{"compound": "CaAg4", "space_group": "I4/m", "method": "r²SCAN", "CIELAB lightness L*": 89, "CIELAB red-green coordinate a*": -2, "b* (CIELAB color)": 5, "CIELAB chroma C*": 6}
{"compound": "RhIrGaAl", "space_group": "P4mm", "method": "r²SCAN", "formation energy per atom [eV/atom]": -0.84}
{"compound": "ludwigite-type Ni2MnO2(BO3)", "method": "r2SCAN+U", "volume per atom [A^3/atom]": 9.4}
{"compound": "LuNi2Al3", "space_group": "P6/mmm", "method": "r²SCAN", "formation energy per atom [eV/atom]": -0.68}
{"compound": "PtGe2", "space_group": "Pnnm", "method": "r²SCAN", "formation energy per atom [eV/atom]": -0.32}
{"compound": "Zr3Pd2Zn4", "space_group": "Cccm", "method": "r²SCAN", "reflectance at 450 nm [%]": 57, "reflectance at 550 nm [%]": 62, "reflectance at 633 nm [%]": 65, "reflectance at 650 nm [%]": 64}
{"compound": "Mg8PtAg2", "space_group": "C2/m", "method": "r²SCAN", "Pt 5d projected DOS at the Fermi level (states/eV per Pt atom)": 0.16, "Ag 4d projected DOS at the Fermi level (states/eV per Ag atom)": 0.021}
{"compound": "Ag3Zn3Al", "space_group": "P63/m", "method": "r²SCAN", "ε2^inter(3 eV)": 16, "ε2^inter(5 eV)": 3.0}
{"compound": "Ag2BiSbS4", "space_group": "Imma", "method": "r²SCAN", "average QTAIM atomic volume of Ag [Å³]": 18.9, "average QTAIM atomic volume of Bi [Å³]": 21.4, "average QTAIM atomic volume of Sb [Å³]": 20.3, "average QTAIM atomic volume of S [Å³]": 23.8}
{"compound": "YScHf2P4", "space_group": "P2/m", "method": "r²SCAN", "free-carrier plasma energy without interband screening [eV]": 5.24, "minimum unscreened ħω_p over polarizations [eV]": 5.05, "energy of the lowest plasmon mode [eV]": 18.38, "solar absorptivity of the opaque material [%]": 52, "visible light transmittance of a 10 nm film [%]": 45, "hyperbolic spectral bandwidth Δ(ħω) [eV]": 0.00}
{"compound": "AgPF6", "space_group": "R-3m", "method": "r2SCAN+rVV10", "formation energy per atom [eV/atom]": -2.48}
{"compound": "K3ErCl6", "space_group": "P21/c", "method": "r2SCAN+rVV10", "remark": "4f levels left out", "energy above the hull (EAH) [meV per atom]": 3, "D_calc [g/cm^3]": 2.89}